Simulation summary

crystal, space group, case, method, minimum V–P interatomic distance in charge state 0 [angstrom], "Δr(V) from the lattice site, q = 0 [angstrom]", minimum V–P interatomic distance in charge state -1 [angstrom], "Δr(V) from the lattice site, q = -1 [angstrom]"
GaAl3P4, P-43m, "vanadium (V, which isn't a vacancy) on Ga's site, an ordered alloy", DD-RSH-CAM, 2.40, 0.01, 2.46, 0.12